Simulation summary

Task: estimate the HSE06 result for MgBe2P2 (#164).
Answer: average volume per atom 14.1 Å3/atom